First-principles data

When MgGa2SeSTe2 in P1 is calculated with HSE12s (remark: doubtful: it includes the strain energy of another functional's geometry), the ΔH_mix relative to MgGa2Se2Te2 (P1) and MgGa2S2Te2 (P1) is 0.983 meV per atom.